Calculations on ordered Ba3Si0.5Ge0.5O (I-42m, no. 121) (uniaxial strain ε = -1.5% along [110]) with r²SCAN yield a total energy per atom referenced to zero strain of 1.537 meV atom⁻¹ and a uniaxial normal stress (compression negative) of -0.930 GPa.

Calculations on MnO6RaTe (P312, no. 149) with DD-r2SCANH yield a largest local magnetic moment (spin contribution) of 2.958 μ_B.

With OFR2, we obtain for Ca2BiNbO6 (C2/m) a ΔEf of -2.5 eV per atom.

With r²SCAN, we obtain for ordered Cd0.5Hg0.5S0.5Se0.5 (P3m1, no. 156) (-0.8% (0001) biaxial strain) a strain component in the direction normal to (0001) of 0.741 %.